Calculated properties

| Crystal | Space group | Method | Atomic volume [Å³/atom] |
|---|---|---|---|
| Zn3MgO | Pm-3m | r²SCAN+rVV10 | 15 |